CH3I adsorbed on Al-terminated Ni2Al3(10-11)
functional: detailed balance with unit sticking on optB88-vdW//rev-vdW-DF2
remark: the same calculation in rev-vdW-DF2 missed its lab check on binding energies
log10 k_des(200 °C) in s⁻¹: 7.6
log10 k_des(300 °C) in s⁻¹: 8.7
log10 k_des(400 °C) in s⁻¹: 9.5

cubic AsGa, Si_As-Li_i, most stable geometry for each charge state
functional: DD-r2SCAN
relaxation volume in charge state 0: 6.4 Å3
dE_f/dε for biaxial strain in the (001) plane, tension positive, q = 0: -34 meV/%
lowest slope of formation energy vs. tensile strain among defect orientations, uniaxial stress along [110], charge 0: -19 meV/%
dE_f/dε for uniaxial stress ∥ [110] (ε > 0 in tension, q = 0, max. over orientations): -14 meV/%

added oxygen atom in amorphous Ti38B25N37, in one simulation cell, at the highest saddle point of the most favorable long-range diffusion path, 1.82, 1.85 and 1.91 Å from neighboring Ti atoms
functional: DFT-r2SCAN
remark: a learned potential made the glass
imaginary vibrational wavenumber of the oxygen atom in a frozen host matrix, lowest of three modes: 114 cm-1
frozen-host O vibrational frequency ν_2 (second of three in ascending order): 565 cm-1
highest of the three local vibrational mode (LVM) frequencies of O in the frozen host: 756 cm-1

monoclinic O2Zr, Ga_Zr-Ga_Zr, charge -1, spin 1/2, about C1 symmetry, nucleus: Ga with 4 O at 1.91 to 1.94 Å, part of the defect, 2.61 Å from the atom with the most spin
functional: r2SCAN on HSE06 geometries
remark: this charge is never the stable one
⁶⁹Ga quadrupolar coupling constant C_Q: 32.3 MHz
Voronoi atomic spin population ρ: -0.006 electrons

zinc blende CdTe, Ru_i
functional: r2SCAN+rVV10
remark: the spin is unsure; a lower state may be missing
number of unpaired spins in charge state +1: 3
number of unpaired spins in charge state 0: 2
Ru local moment for q = +1 (PAW sphere): 2.30 Bohr magnetons
Ru local moment for q = 0 (PAW sphere): 1.59 Bohr magnetons

C diffusion along the coincidence interface of Cu(111) with Ti-terminated TiN(111), matched at 4:3 surface cells, rotated by 30°, TiN strained by -2.4% and -2.4%
functional: DFT-PBEsol
remark: the same calculation in r2SCAN missed its lab check; an idealized interface
barrier to interstitial diffusion of C along [-101]: 0.88 eV
barrier to interstitial diffusion of C along [1-21]: 0.88 eV

one Sb atom filling a single Si vacancy 0.7 Å beneath the Si/Ti-terminated (210) facet of TiSi, axis convention b < c < a
functional: BEEF-vdW on rescaled rev-vdW-DF2 geometries
remark: the same calculation in rev-vdW-DF2 missed its lab check on pure metals
energy change on replacing one silicon atom with antimony drawn from gaseous SbH3 less 3/2 H2, the removed atom going to solid silicon: -0.65 eV
ΔE_seg (this site minus the equivalent site at 5.0 Å depth): -1.32 eV

Mo(110)–monoclinic HfO2(010)–Mo(110) junction with O added at an areal density of 5.6 nm⁻², H on O's site (1.8 Å into the monoclinic HfO2(010) from the electrode's outer plane; nearest its centre are H at 0.0 Å, Mo at 1.8 Å and Hf at 2.1 Å) in a stack
functional: PBEsol on r2SCAN geometries
remark: atoms' shifts narrowly missed their lab check; one small model of the interface
defect-induced O 1s XPS binding energy shift in the initial-state approximation for the one atom of the lower-valued of 2 types located 3.0 Å from the center of the defect: 0.03 eV
defect-induced O 1s BE shift without final-state effects (one atom 3.0 Å from the defect center, higher signed value of the 2 site types there): 0.15 eV
initial-state shift in the 3d binding energy of one molybdenum atom caused by the defect centered 3.0 Å away: -0.01 eV
initial-state shift in the 3d binding energy of one molybdenum atom caused by the defect centered 3.1 Å away: 0.03 eV
initial-state shift in the 1s binding energy of one oxygen atom caused by the defect centered 3.3 Å away: 0.04 eV
change in Mo 3d binding energy on introducing the defect (initial-state model, 2-atom average at 3.5 Å from the defect centre): -0.04 eV

clean zincblende ZnS(110), etch step ClF3(g) → ClF2 (on 1 S and 1 Zn) + F (on 1 Zn) (ClF3 breaking its Cl-F bond), cell area 1.22 nm²
functional: r2SCAN+rVV10
remark: not checked against measurements; a barrierless path may exist
activation barrier relative to the adsorbed state: 0.08 eV
transition state energy with respect to the separated reactants: -1.15 eV
E_a,rev: 0.34 eV

orthorhombic CN4Si2 (Aea2), W_i
functional: DD-RSH-CAM
remark: a lower state may be missing; the carriers may be the host's own; a charge may not be stable; this method missed its lab check
max. stable charge state q: 4 e
lower limit of the stable charge states: -3 e

amorphous phase of In-Ga-Zn-O with 2:1:3 cation stoichiometry, O atom (bonded to 3 In and 1 Zn at 2.10 to 2.26 Å), melt-quench model no. 5, without defects
functional: LAK on r2SCAN geometries
remark: such values missed their lab check; a learned potential made the glass
C_Q(¹⁷O): 2.42 MHz

β-Ga2O3 (C2/m), Li_Ga-Si_Ga, charge -1, at a 4-fold site of Ga and a 6-fold site of Ga, C1 symmetry, local vibrational mode: the 2nd highest of 4, mainly a stretch of O-Si
functional: PBEsol at r2SCAN's lattice
remark: its lab check passed, but had no case like this
harmonic vibrational frequency: 848 cm-1

reaction Ir(EtCp)(cod)* → Ir(cyclo[CCH2CH2CHCHCH2CH2CH])(EtCp)* + H* on Ir(211) precovered with 7.7 O per nm², 1.82 nm² cell, cod: 1,5-cyclooctadiene
functional: harmonic transition-state theory on r2SCAN+rVV10//rev-vdW-DF2
remark: the same calculation in rev-vdW-DF2 missed its lab check on clean surfaces' barriers; the barrier may be too high, as the path starts above the reactants' lowest state; may be too fast, as any rise to the separated fragments isn't counted
log10 k_f(200 °C) in s⁻¹: -4.8
log10 k_f(300 °C) in s⁻¹: -1.6
log10 k_f(400 °C) in s⁻¹: 0.7

(110) surface of rutile (P42/mnm) GeO2, in H2O at Δμ = -1.0 eV (reference: free H2O molecule at 0 K), lowest-γ termination found
functional: r2SCAN+rVV10
remark: not checked against measurements
water areal density: 5.6 H2O per nm²

monoclinic HfO2, Nb_Hf-H_i, charge +1, spin 1/2, about C1 symmetry, nucleus: Hf with 7 O at 2.04 to 2.24 Å, 3.41 Å from the atom with the most spin
functional: DD-PBE0 on HSE06 geometries
remark: hardly checked against measurements for such a metal; the isotropic part lacks core polarization
isotropic hyperfine coupling constant of ¹⁷⁷Hf: 8.36 MHz
¹⁷⁷Hf anisotropic hyperfine parameter b (A∥ = a + 2b): 0.26 MHz

cubic AlOs (Pm-3m), Sn diffusion by exchange with a vacancy, substitutional on the Al site, paired with V_Al
functional: DFT-r2SCAN
remark: this method missed its lab check; an upper bound
extrinsic diffusion activation energy (fixed vacancy concentration): 3.79 eV

Si3Ge:P (host space group P-4m2, [P] = 1.9×10²⁰ cm⁻³, 0.521% of Si sites), ordered-alloy host, neutral dopant superlattice, 4 Si nearest neighbors, lattice fixed at the undoped r2SCAN value, -42m site, without SOC
functional: TASK on r2SCAN geometries
remark: not checked against measurements; another form is close in energy, and other methods may prefer it; the sampled k-points may miss some valleys
electron Fermi energy (E_F − E_c) with the donors replaced by host atoms and their electrons compensated by jellium: 0.269 eV

O-site Cl in amorphous In-Ga mixed oxide ([In]:[Ga] = 1:2), O site, d(Ga–O) = 1.84, 1.88 Å and d(In–O) = 2.17 Å in the defect-free cell
functional: DFT-r2SCAN
remark: a learned potential made the glass; not checked against measurements; one site in one model; may include the glass's own relaxation
Fermi level, counted upwards from the conduction band minimum, at which the ion takes two electrons and parts into a neutral O vacancy and a distant ion (charge +1): 0.72 eV

single Ta atom on free-standing monolayer 1H-MoSe2 with a V_MoSe3 vacancy complex (one Mo and three neighbouring Se, cut from the upper face), transition-state structure for through-plane migration across the sheet
functional: r2SCAN+rVV10
height above the mid-plane of the sheet: -0.62 angstrom
Bader charge of Ta: 1.23 e
Hirshfeld spin population of Ta, N↑ − N↓: 0.23 Bohr magnetons
N↑ − N↓: 1 Bohr magnetons
shortest Ta-Se distance: 2.53 angstrom
shortest Ta-Mo distance: 2.65 angstrom

bare (110) surface of NiAl, ordered monolayer of the sulfonic acid C4H10O3S (R-SO3H → RSO3* + ½ H2, R = butyl), packing density 4.33 molecules/nm², 1 per supercell
functional: rev-vdW-DF2
remark: this kind of calculation missed its lab check; such tilts were far too large
angle between the chain axis and the surface normal: 33 degrees

6-cation-layer unsupported (101) slab of anatase TiO2 (space group I41/amd), 2×1 surface cell, unpassivated surfaces, 1 Al_Ti and 1 F_O co-doping per 39 Å² supercell, dopants in the central layers of the slab
functional: one-shot HSE06 on r2SCAN+rVV10 orbitals and geometries
remark: not checked against measurements; the k-mesh can miss a band edge
ionization energy of the surface with the higher vacuum level: 8.45 eV
ionization energy of the surface with the lower vacuum level: 8.35 eV

zinc-blende ZnSe (F-43m), Te on Se's site, with the pure elements as reservoirs
functional: rev-vdW-DF2 with HSE06 band edges
remark: not checked against measurements
formation energy with the Fermi level at midgap: 0.77 eV
most stable charge state with the Fermi level at midgap: 0.00 e

diamond-cubic Ge (Fd-3m), C_Ge-N_Ge, most stable geometry for each charge state
functional: DFT-r2SCAN
min eig(P_ij), elastic dipole tensor, q = -1, E_F − E_VBM = 0 (positive for expansion): -24.2 eV
intermediate principal value of the force dipole tensor (elastic dipole, positive for dilation of the crystal) in the -1 charge state, E_F at the valence band top: -24.2 eV
highest elastic dipole principal value for the defect with charge -1, Fermi level at the top of the valence band (expansion positive): 0.1 eV

hexagonal Zr (P6_3/mmc), F_i migration, approximately isotropic, value for the fastest direction, F2 gas at 1 bar, hypothetical dilute solid solution with no compound phases
functional: r2SCAN+rVV10 + harmonic transition-state theory on rescaled r2SCAN geometries and vibrations
remark: not checked against measurements; beyond the dilute limit, so only a formal value
log10 permeability in atoms/(m·s) at 100 °C: 57.9
log10 permeability in atoms/(m·s) at 400 °C: 40.2
log10 permeability in atoms/(m·s) at 800 °C: 32.1

CHC adsorbate on the NiSi(111) slab with mixed Ni–Si termination and a pre-existing O adlayer of 13.0 atoms/nm², A = 1.16 nm²
functional: rev-vdW-DF2
remark: the surface itself rearranges; the layer rearranges into a lower form than its reference; the layer has a lower arrangement that the search missed; may include a further rebuilding of the surface
adsorbate net charge from Bader charge analysis: -2.27 e
adsorbate-induced work function change: -0.05 eV
wavenumber of the stiffest harmonic adsorbate mode: 2826 cm-1

interstitial oxygen near the interface between amorphous HfO2 and the underlying amorphous In3GaZn2O8, depth 1.0 Å in a-HfO2 from interface 1, q = +2: 2 Hf, 1 O and 1 Zn neighbours, q = -2: 1 Hf, 1 In and 1 Zn neighbours
functional: DFT-HSE06
remark: one site in one model; this method missed its lab check
thermodynamic transition level ε(0/-2) relative to the valence band maximum of amorphous HfO2: 2.02 eV
energy from the 0/-2 transition level up to the amorphous HfO2 CBM: 3.53 eV

underdense amorphous InGaZnO4 of density 4.75 g/cm³, metal with a share of the trapped electrons at an O vacancy (charge 0)
functional: r2SCAN ΔSCF
remark: not checked against measurements; a learned potential made the glass; some sites aren't minima in HSE06; some sites include a lasting rearrangement of the glass
In 3d binding energy minus its mean over In atoms in the defect-free film, highest of 34 sites where the atom in question is In: 0.32 eV
1σ spread of the In 3d core-level binding-energy shift over 34 sites where that atom is In: 0.34 eV
site-averaged In 3d CLS in 3-fold oxygen coordination (16 sites, site BE minus mean In BE in the defect-free film): -0.16 eV
site-averaged In 3d CLS in 4-fold oxygen coordination (16 sites, site BE minus mean In BE in the defect-free film): -0.32 eV

acetic acid adsorbed on hydroxylated α-Al2O3(0001), with 5.1 terminal OH and 5.1 bridging OH per nm², coverage 0.73 per nm², intact
functional: RPBE-D3//r2SCAN+rVV10
remark: not checked against measurements; a bond of the surface opens
adsorption energy (negative if bound): -1.16 eV

second intermediate in the cleavage of the Si–Ge bond of the SiGe cluster model Si(GeH3)(OH)2-GeH3 by OH⁻ in aqueous solution, 2 further explicit waters, etchant at 1 mol/L, associative path; at this point: with the bond broken and a new group on the center
functional: B3LYP-D4/C-PCM
d(Si–Ge) for the bond to the leaving group: 4.270 angstrom

In2O3 (amorphous), O atom (bonded to 4 In; 3.13 Å from the defect) at an O vacancy holding one H (charge +1; as H on metal; the missing O was bonded to 4 In; nearest metals In at 2.0 Å, In at 2.3 Å, In at 2.4 Å, In at 2.8 Å and In at 4.0 Å)
functional: DFT-r2SCAN
remark: such values missed their lab check; a learned potential made the glass
C_Q(¹⁷O): 3.57 MHz
quadrupolar asymmetry parameter η_Q: 0.67

aqueous cleavage of the Si-H bond of Si-H on the dimer of a nine-atom cage cut from Si(100) and capped with H (a cluster model of silicon) by HF with H3O⁺, 3 extra explicit H2O, [preassociated etchant] = 1 M, direct route, no adduct
functional: PBE0-D3(BJ)/SMD//B3LYP-D4
remark: this method missed its lab check; a structure keeps a stray imaginary mode
G(product complex) − G(separated reactants) at 25 °C: -18.3 kJ mol⁻¹

clean Pt(111) surface, surface Pt atom (bonded to 9 Pt, and to Si of the adsorbate; 0.1 Å above the adsorbate-free surface's top heavy atom; one of 2 alike) beside reacted SiH2I2 (split into SiH (on Pt), H (on Pt) and 2 × I (on Pt)), adsorbate coverage of 0.94 per nm²
functional: r2SCAN ΔSCF on r2SCAN+rVV10 geometries
remark: its lab check passed, but had no case like this; other products may be lower
binding energy of the Pt 4f7/2 photoemission line (zero at the Fermi level, calibrated using one measured line): 71.39 eV
Pt 4f7/2 BE shift from the substrate signal: 0.33 eV
Pt 4f7/2 XPS shift due to initial-state effects, measured from the substrate's own peak: -0.10 eV
Pt 4f7/2 final-state shift vs. the substrate line: 0.43 eV